Calculated properties

compound	symmetry	case	functional	remark	result
amorphous Ga-Zn oxide (Ga:Zn = 1:1)	-	Ga atom (neighbours O at 1.81, 1.83, 1.85 and 1.92 Å; nearest metal Zn at 2.78 Å; 3.01 Å from the defect) at interstitial H (charge 0; as H on metal; nearest metals Zn at 1.7 Å, Zn at 2.0 Å, Ga at 3.0 Å, Ga at 3.1 Å and Ga at 3.1 Å)	LAK on r2SCAN geometries	a learned potential made the glass; the isotropic part lacks core polarization; this form is never the stable one in HSE06	isotropic ⁶⁹Ga hyperfine coupling -32.2 MHz; principal ⁶⁹Ga hyperfine value (smallest in size) -30.1 MHz; principal ⁶⁹Ga hyperfine value (middle in size) -32.4 MHz; principal ⁶⁹Ga hyperfine value (largest in size) -34.1 MHz
(101) face of alpha-cristobalite SiO2 with 2.4 O-bound trimethylsilyl groups and 2.4 OH groups per square nanometre	-	Al atom (bonded to 2 C and Cl, and to O of the surface) of intact adsorbed AlMe2Cl, coverage = 0.61/nm2	HSE06 ΔSCF on r2SCAN+rVV10 geometries	its lab check passed, but had no case like this; one of several forms of this termination; its calibration, in a metal, may not carry over	core-level Al 2p3/2 binding energy (from the vacuum level of the adsorbate-free surface, calibrated to one measured line) 78.30 eV
amorphous In-Ga-Zn oxide (In:Ga:Zn = 1:3:2)	-	Ga atom (bonded to 4 O; to 5 O without the defect; 2.32 Å from the defect) at an O vacancy (charge +2; the missing O was bonded to 3 Ga; nearest metals Ga at 2.3 Å, Ga at 2.6 Å, Ga at 2.8 Å, Ga at 2.8 Å and Zn at 2.9 Å)	HSE06 on r2SCAN geometries	such values missed their lab check; a learned potential made the glass	quadrupole coupling C_Q of ⁷¹Ga 22.6 MHz
the coincidence interface of Al3Sc(111) with Ti-terminated TiN(111)	-	matched at 1:4 surface cells, rotated by 0°, TiN strained by -3.4% and -3.4%	RPBE	the same calculation in r2SCAN missed its lab check; an idealized interface; the partner is strained, as a thick film wouldn't be	work of adhesion 3.43 J/m²
amorphous indium zinc oxide with an atomic In:Zn ratio of 2:1	-	In atom (with a share of the trapped electrons; neighbours O at 2.08, 2.09, 2.24 and 2.29 Å; nearest metal Zn at 2.58 Å; 1.68 Å from the defect) at an O vacancy (charge 0; the missing O was bonded to 3 In and 1 Zn; nearest metals In at 1.7 Å, Zn at 1.8 Å, In at 2.2 Å, In at 3.0 Å and In at 3.3 Å)	LAK ΔSCF on r2SCAN geometries	not checked against measurements; a learned potential made the glass; it may ionize in a larger cell	core-level In 3d binding-energy shift (relative to its element's mean in the defect-free film) -1.04 eV
isolated Ru adatom on Ru(0001) with 0.25 ML of Zn substituted into the surface layer	-	-	GGA-PBEsol	the same calculation in r2SCAN+rVV10 missed its lab check on metal adatoms; the added element's arrangement is assumed	adsorption energy from the free atom (negative if bound) -6.508 eV
amorphous indium zinc oxide with an atomic In:Zn ratio of 5:1	-	O atom (neighbours In at 2.03 Å (which has 5 O), In at 2.03 Å (3 O), In at 2.12 Å (5 O); 2.92 Å from the defect) at an O vacancy holding one H (charge +1; as H on metal; the missing O was bonded to 1 In and 2 Zn; nearest metals In at 1.8 Å, Zn at 2.1 Å, Zn at 2.7 Å, In at 3.6 Å and In at 3.6 Å)	HSE06 ΔSCF on r2SCAN geometries	not checked against measurements; a learned potential made the glass; without the cell's charged background, about 0.2 eV higher per unit of positive charge	core-level O 1s binding-energy shift (relative to its element's mean in the defect-free film) 0.55 eV
product complex of the gas-phase protolysis Pt(acac)2 + HI → Pt(acac)I + Hacac	-	singlet; Hacac: acetylacetone (enol), acac: acetylacetonate	r2SCAN-D4//ωB97X-D3(BJ)	not checked against measurements	enthalpy at 298 K relative to the separated reactants -64.8 kJ/mol
fluorinated α-Al2O3(0001), with 15.3 F per nm²	-	reaction Al* + F* + iPrOH(g) → Al(OiPr)* + HF(g) at a top Al atom (originally bonded to 3 O and 3 F), 1.37 nm² cell	ωB97M-V//r2SCAN+rVV10	not checked against measurements	reaction energy of the ligand's uptake 0.15 eV
Al-terminated CsCl-type RuAl(100) with a flat, clean surface	-	142 Å² surface cell	PBEsol + Boltzmann transport	the same calculation in r2SCAN missed its lab check on pure metals	diffuseness 1 - p of electron scattering (share of drift momentum lost, 0 if specular) 0.013; added resistivity times thickness per surface of a thick film 0.11 μΩ cm nm; diffuseness 1 - p of electron scattering (share of drift momentum lost, 0 if specular) (before relaxation) 0.052; added resistivity times thickness per surface of a thick film (if it were fully diffuse) 8.45 μΩ cm nm
Y adatom on a free-standing 1H-MoS2 monolayer with a nearest-neighbour S divacancy in the top layer	-	at the transition state for crossing the sheet	r2SCAN+rVV10	the top is a crossing of two electronic states	height above the sheet's mid-plane -0.03 Å; Bader charge of Y 1.61 e; Hirshfeld moment of Y 0.10 μB; net spin moment 1 μB; shortest Y-S distance 2.56 Å; shortest Y-Mo distance 2.74 Å
amorphous TiO2 surface bearing 4.1 OH groups per nm²	-	reaction [C5H7O2]* + Ru(tmm)(CO)3 → [C5H7O2]Ru(tmm)(CO)2* + CO (Ru(tmm)(CO)3 = tricarbonyl(trimethylenemethane)ruthenium) at a full inhibitor layer of acetylacetone (enol) (bound by Hacac + OH* → C5H7O2* + H2O; 2.0 per nm²), surface cell area 1.46 nm²	r2SCAN+rVV10	one patch of a glass that a learned potential made	reacting Ru-O distance at the transition state 3.25 Å; reacting Ru-C distance at the transition state 3.15 Å
ferroelectric orthorhombic hafnium(IV) oxide	-	H_i-F_O associate, charge 0, at a 3-fold site of O, C1 symmetry, local vibrational mode: the 3rd highest of 3	RPBE at r2SCAN's lattice	-	harmonic wavenumber 1045 cm-1
BaIn2	Imma	r2SCAN structure, axes a < b < c	GGA-PBEsol	-	mean Fermi velocity 5.84 ×10⁵ m/s
exchange reaction WOCl4(g) + Al(CH3)3(g) → WO(CH3)Cl3(g) + Al(CH3)2Cl(g)	-	-	PBE0-D3(BJ)//ωB97X-D3(BJ)	not checked against measurements	transition-state enthalpy at 298 K (relative to the separated reactants, singlet path, step 2 of 2) -32.8 kJ/mol
bare Rh(111)	-	C atom (in CO; bonded to O, and to 3 Rh of the surface) of reacted Co(CO)3(NO) (split into C2CoNO3 (on Rh) and CO (on Rh)), coverage 1.01 per nm²	r2SCAN ΔSCF on r2SCAN+rVV10 geometries	not checked against measurements; other products may be lower	core-level C 1s binding-energy shift (relative to C bonded to O and Co in gaseous Co(CO)3(NO), after adding the adsorbate-free surface's work function) -3.49 eV; initial-state part of the C 1s shift (relative to C bonded to O and Co in gaseous Co(CO)3(NO), after adding the adsorbate-free surface's work function) -0.25 eV; final-state (screening) part of the C 1s shift (relative to C bonded to O and Co in gaseous Co(CO)3(NO), after adding the adsorbate-free surface's work function) -3.24 eV
Al2O3 on SiO2/Si(001)	-	O atom (bonded to 2 Al at 1.70 to 1.73 Å with an angle of 151°; 1.2 Å into the amorphous Al2O3 from the SiO2/Al2O3 interface nearest the channel's upper face) in a stack	r2SCAN ΔSCF on HSE06 geometries	atoms' shifts narrowly missed their lab check; one small model of the interface; includes this model's interface dipole	core-level O 1s binding-energy shift (relative to the mean line inside the amorphous SiO2 on the channel's upper face) -0.89 eV
the gas-phase dissociation SiH2(py) → SiH2 + pyridine	-	py: pyridine	CCSD(T)//ωB97X-D3(BJ)	not checked against measurements	bond dissociation energy at 0 K 1.28 eV
gas-phase dissociative electron attachment e⁻ + Ru(MeCp)2 → Ru(MeCp) + MeCp⁻	-	-	B2GP-PLYP-D3(BJ)//ωB97X-D3(BJ)	not checked against measurements	thermochemical threshold energy at 0 K 4.64 eV
amorphous indium gallium oxide with an atomic In:Ga ratio of 2:1	-	In atom (with a share of the trapped electrons; neighbours O at 2.10, 2.15, 2.25 and 2.27 Å; nearest metal Ga at 2.60 Å; 4.53 Å from the defect) at interstitial H (charge -1; as a hydroxyl; nearest metals Ga at 2.4 Å, In at 2.7 Å, In at 2.8 Å, In at 2.8 Å and In at 3.2 Å)	r²SCAN	not checked against measurements; a learned potential made the glass; it may ionize in a larger cell; metals trap two of the electrons, and in HSE06 such forms are almost never as stable as charge +1; without the cell's charged background, about 0.2 eV higher per unit of positive charge; with the core hole its sign may differ	initial-state In 1s binding-energy shift (relative to its element's mean in the defect-free film) 0.04 eV; initial-state In 1s binding-energy shift (relative to the same atom without the defect) 0.04 eV
4H-carborundum	P63mc	V_Si-Ti_Si associate, 4H polytype, charge -3, spin 1/2, on the hexagonal site of Si and the quasi-cubic site of Si, about C1 symmetry, nucleus: C with 4 Si at 1.88 to 1.91 Å, 2.92 Å from the atom with the most spin	HSE	-	principal ¹³C hyperfine value (smallest in size) 14.4 MHz; principal ¹³C hyperfine value (middle in size) 14.7 MHz; principal ¹³C hyperfine value (largest in size) 25.4 MHz; core-polarization part of the isotropic ¹³C hyperfine coupling -3.44 MHz
gaseous GaCl2(NC4H8)⁻	-	doublet, anion of: dichloro(pyrrolidino)gallium	ωB97X-D3(BJ)	-	zero-point energy 3.291 eV
single gas-phase pair of neutral As and Re atoms	-	lowest-lying state found, rV(r)/(Z_1Z_2) in atomic units	scalar-relativistic r2SCAN	not checked against measurements; lacks spin-orbit coupling, which matters here	screening function (1 Å apart) 0.00529; screening function (1.1 Å apart) 0.00367; screening function (1.2 Å apart) 0.00257; screening function (1.3 Å apart) 0.00176; screening function (1.4 Å apart) 0.00117; screening function (1.5 Å apart) 0.000724
the gas-phase dissociative ionization e⁻ + SnCl2(NH2) → SnCl(NH2) + Cl⁺ + 2 e⁻	-	-	CCSD(T)//ωB97X-D3(BJ)	not checked against measurements	thermochemical threshold energy at 0 K 14.75 eV
Ga2O3 (amorphous)	-	108 O atoms, melt-quench model no. 2, without defects	r²SCAN	not checked against measurements; a learned potential made the glass	mean initial-state O 1s binding-energy shift (of the 3 bonded to 2 Ga, relative to the mean of all) -0.77 eV; mean initial-state O 1s binding-energy shift (of the 93 bonded to 3 Ga, relative to the mean of all) 0.02 eV; mean initial-state O 1s binding-energy shift (of the 12 bonded to 4 Ga, relative to the mean of all) 0.05 eV
reaction Ti(N(CH3)2)2CpN* → Ti(N(CH3)2)2(Cp)* + N* on N/Ti-terminated TiN(100)	-	-	rev-vdW-DF2	this method puts whole depositions too far uphill	reaction energy (each species adsorbed separately) 1.42 eV
gas-phase DEA channel InBr3(py) + e⁻ → InBr3⁻ + py	-	py: pyridine	B2GP-PLYP-D3(BJ)//ωB97X-D3(BJ)	not checked against measurements	thermochemical threshold energy at 0 K -1.00 eV
Cu (copper)	Fm-3m	unsupported (100) film with a thickness of 1.07 nm, made, 6 monolayers, 300 K, transport along [011], projected onto atomic spheres	r²SCAN	-	share of the ballistic conductance (layer 1 from the top) 16.0 %; share of the ballistic conductance (layer 2 from the top) 16.7 %; share of the ballistic conductance (layer 3 from the top) 17.3 %
hydrogen interstitial defect in amorphous In-Ga-Zn oxide of metal composition In:Ga:Zn = 1:3:6	-	154-atom supercell, sample 3, EF at the CBM, referenced to ½H2	HISS	a learned potential made the glass; the activation energy is too high, to judge by measurements	lowest formation energy plus long-range migration barrier (charge +1) 0.96 eV
gas-phase reaction V(NEtMe)4 → VH(NEtMe)3 + MeN=CHMe	-	-	transition-state theory on ωB97M-V//PBE0-D3(BJ)	not checked against measurements	log10 of the high-pressure rate constant in s⁻¹ (200 °C) -9.2; log10 of the high-pressure rate constant in s⁻¹ (300 °C) -5.3; log10 of the high-pressure rate constant in s⁻¹ (400 °C) -2.6
monoclinic ZrO2	P21/c	interstitial F next to interstitial H, in its lowest form at each charge	DD-r2SCAN	the pair may not be bound; not checked against measurements	transition level above valence band (0/-2) 4.76 eV; pressure coefficient of the transition level's height above the valence band (0/-2) 7 meV/GPa; pressure coefficient of the transition level's depth below the conduction band (0/-2) -5 meV/GPa
single gas-phase pair of neutral S and Bi atoms	-	most stable electronic state found, E = 0 for the dissociated atoms	scalar-relativistic CCSD(T)	not checked against measurements; lacks spin-orbit coupling, which matters here; less sure, as one determinant describes the pair poorly	interaction energy (2.2 Å apart) -2.787 eV